Simulation summary

According to DFT-LDA, PdAl₂F₆ (#225) has a lowest q = 0 optical phonon frequency ν_opt (minus sign if imaginary) of -173.6 cm^-1.